Calculated properties

r²SCAN+rVV10 run on (2×1) Si(100) with F on every dimer atom, one each, etch step (*Ge)2SiF2 + HF(g) → (*Ge)SiF3 + *GeH (HF breaking the Si-Ge back bond; once the site has reacted with 1 F2; Ge in place of two of the site's Si neighbours), 1.18 nm² cell finished: zero-point correction to the activation barrier (from the adsorbed state) = -0.12 eV, zero-point correction to the transition-state energy (relative to the separated reactants) = -0.05 eV, zero-point correction to the adsorption energy before reaction = 0.07 eV, zero-point correction to the reaction energy (from the separated reactants to the product) = 0.03 eV
r²SCAN+rVV10 run on α-cristobalite SiO2(101) with 4.9 single silanols per nm², reaction O-Si(nPr)Cl2* + H2O → O-SiCl2(OH)* + C3H8 (co-reactant's ligand exchange; following O-H* + Si(nPr)Cl3 → O-Si(nPr)Cl2* + HCl; the grafted Si is bonded to one O of the surface), 1.63 nm² cell finished: zero-point correction to the activation barrier (from the adsorbed state) = -0.11 eV, zero-point correction to the transition-state energy (relative to the separated reactants) = -0.01 eV, zero-point correction to the adsorption energy before reaction = 0.10 eV, zero-point correction to the reaction energy (from the separated reactants to the separated products) = 0.05 eV
r²SCAN+rVV10 run on dimerized Si0.5Ge0.5(100)-(2×1) with all dimer atoms singly capped by chlorine, etch step (*Ge)(*Si)(*SiCl)GeCl + Cl2(g) → (*Si)(*SiCl)GeCl2 + *GeCl (Cl2 breaking the Ge-Ge back bond), at the Ge that starts bonded to Cl at 2.16, Si at 2.40, Si at 2.47 and Ge at 2.44 Å, whose 2.44 Å bond breaks, 1.22 nm² cell (remark: one random arrangement of the alloy) finished: zero-point correction to the activation barrier (from the adsorbed state) = -0.01 eV, zero-point correction to the transition-state energy (relative to the separated reactants) = 0.01 eV, zero-point correction to the adsorption energy before reaction = 0.01 eV, zero-point correction to the reaction energy (from the separated reactants to the product) = 0.03 eV
r²SCAN+rVV10 run on otherwise clean Ge(001)-2×1 under −3.0% in-plane strain, reaction H* + H* → H2(g) (recombinative desorption) at the two atoms of one dimer (Ge-H and Ge-H), 2.41 nm² cell (remark: other bonds change too; the surface rearranged as it relaxed) finished: zero-point correction to the activation barrier = -0.11 eV, zero-point correction to the reaction energy (to the separated products) = -0.13 eV